Computed values

Q: What does hybrid DFT (HSE06) give for cubic BiIn4P3 (P-43m, #215) (remark: doubtful: it includes the strain energy of another functional's geometry)?
A: The ΔE_mix vs. F-43m InP and F-43m InBi is 74.95 meV/atom.